Simulation summary

Experiment gives SrHfO3 (cubic perovskite, Pm-3m) a band gap of 6.1 eV. HSE predicts that strontium hafnate (P4/mbm) has a theoretical bandgap of 4.83 eV.